Calculated properties

Crystal & Space group & System & Functional & Result \\
\hline
orthorhombic HgGeS & Cmc21, #36 & - & r2SCAN+rVV10 & volume 24.9 Å³/atom \\
monoclinic Nb2TiO & P21/m, #11 & - & r2SCAN+rVV10 & net moment 0.00 μB/atom \\
tetragonal AgCu2Pd4H3 & I4mm, #107 & - & r2SCAN+rVV10 & density 10.36 g/cm³; energy above competing phases 12 meV/atom; cohesive energy 3.72 eV/atom; states at Fermi level 0.20 per eV per atom \\
cubic AlSc3B & Pm-3m, #221 & spin-orbit: if heavy & r2SCAN with the coupling to phonons & Sommerfeld coefficient γ in r2SCAN, with any correction for spin-orbit coupling 21.56 mJ/(mol K²) \\